Within r²SCAN molecular dynamics, a recoil event initiated on the aluminum sublattice of AlAs (space group No. 216) (struck atom bonded to 4 As, 144 atoms per cell, 0 K, momentum transfer along [-1 0.15 0.55], 46° off the direction to a bonded atom, As lying 4.6 Å downrange at a lateral offset of 1.1 Å) (remark: not checked against measurements) is found to have a displacement threshold energy Ed for creating a stable defect of any kind of 28.4 eV and a minimum recoil energy to create a vacancy–interstitial pair of either the recoiling atom or another atom of 28.4 eV. Within r²SCAN molecular dynamics, a recoil event initiated on the nitrogen sublattice of BN (space group No. 216) (184-atom cell, T = 0 K, struck atom bound to 4 B atoms, initial momentum tilted about 3° from [100] and 52° from the direction of a bonding partner, N atom 3.6 Å forward along the recoil axis at a lateral offset of 0.2 Å) (remark: not checked against measurements) is found to have a displacement threshold energy Ed for creating a stable defect of any kind of 28.4 eV and a minimum recoil energy to create a vacancy–interstitial pair of either the recoiling atom or another atom of 28.4 eV.